DFT results

rubidium gold sulfide RbAuS (Cmcm, no. 63) by rev-vdW-DF2 => formation energy -0.79 eV/atom
lead manganese niobium oxide Pb2MnNbO6 (P1, no. 1) by PBE+U => formation energy -2.10 eV/atom
scandium uranium oxide ScUO4 (I4/mcm, no. 140) by r²SCAN => formation energy -3.67 eV/atom
SeIBr (Pna21) by r2SCAN+D4 => formation energy -0.01 eV/atom
γ-germanium nitride by r²SCAN => formation energy -0.06 eV/atom [measured: Ge3N4 (phase not stated): formation enthalpy -15.1 kcal/mol (298 K)]
lithium technetium iodide Li2TcI6 (C2/m, no. 12) by r2SCAN+rVV10 => formation energy -0.69 eV/atom
silver niobium telluride AgNb3Te6 (P-62m, no. 189), NSP calculation by r2SCAN+rVV10 => formation energy -0.41 eV/atom
VTa2SiC (Cmcm, no. 63) by r²SCAN => formation energy -0.66 eV/atom
Na3PO4 (trisodium phosphate) (Pmn21, no. 31) by r²SCAN => formation energy -2.36 eV/atom [measured: Na3PO4 (tetragonal, P-421c): formation enthalpy -1917 kJ/mol (298 K)]
La3Ce4Th4 intermetallic (I4/mmm, no. 139) by r²SCAN => formation energy 0.05 eV/atom
KMg4P3 (R-3m) by HSEsol => formation energy -0.73 eV/atom
half-Heusler RuHfSb by GGA-PBE => formation energy -0.50 eV/atom
platinum boride Pt2B (Imm2, no. 44), NSP calculation by r²SCAN => formation energy -0.25 eV/atom
BaSi2B2O8 (Pnma) by r²SCAN => formation energy -3.00 eV/atom
MnSr2O3Cl (P4/nmm, no. 129) by PBE+U => formation energy -2.63 eV/atom
ScICl (C2/m, no. 12) by r2SCAN+rVV10 => formation energy -1.79 eV/atom
HgF2 (mercuric fluoride) (I41/amd, no. 141) by GGA-PBE => formation energy -1.38 eV/atom [measured: HgF2 (Fm-3m): formation enthalpy -400 kJ/mol (298 K)]
LaCaAsTe (P3m1, no. 156) by GGA-PBE => formation energy -1.45 eV/atom
MnRh intermetallic (Pm-3m, no. 221) by r²SCAN => formation energy -0.42 eV/atom
scandium nickel silicide Sc3Ni7Si5 (Fmm2, no. 42) by r²SCAN => formation energy -0.70 eV/atom
CuZn2InS4 (P-4m2) by HSE => formation energy -0.69 eV/atom
NaEuO5S (Cmme, no. 67) by r²SCAN => formation energy -2.20 eV/atom
cerium platinum silicide Ce2PtSi3 (P6/mmm, no. 191) by r²SCAN => formation energy -1.06 eV/atom
Ba2AsI (R-3m, no. 166) by r2SCAN+rVV10 => formation energy -1.76 eV/atom